Simulation summary

With DFT (r2SCAN), we obtain for a (101̄0)-oriented AlCu₂ surface (space group P3̄m1) (3.6 Å film) a density of electronic states g(E) within roughly 0.2 eV on either side of the Fermi level of 0.525 states/eV per atom.
Calculations on MnFeAl (space group I4mm) with DFT (r2SCAN) (remark: doubtful) yield a density of electronic states g(E) within roughly 0.2 eV on either side of the Fermi level of 0.853 states/eV per atom, an average vF of 2.199 10⁵ m/s, a spin polarization near the Fermi level of 10.07 % and a largest on-site spin moment of 2.431 μB.
Calculations on the (100) surface of Zr8Au (space group I4/mmm) (19.1 Å film) with DFT-PBEsol yield a density of electronic states g(E) within roughly 0.2 eV on either side of the Fermi level of 1.310 states/eV per atom.
With r²SCAN-L, we obtain for RuTl₂Cl₂Br₄ (space group C2/m) a density of electronic states g(E) within roughly 0.2 eV on either side of the Fermi level of 0.321 states/eV per atom, a spin polarization near the Fermi level of -98.78 % and a largest on-site spin moment of 1.445 μB.